Simulation summary

compound; symmetry; system; method; E(ε) − E(0) [meV per atom]; direction-averaged in-plane stress σip (positive for tension) [GPa]
Ag3SnP7; P2_1/m; +3% biaxial strain in the (001) plane; PET-MAD-S 1.6 (machine-learned potential); 15.34; 3.820